| compound | symmetry | case | theory | surface formation energy [J/m²] |
|---|---|---|---|---|
| PdLaAs | P6_3/mmc | (11-24) surface plane | PBEsol | 1.08 |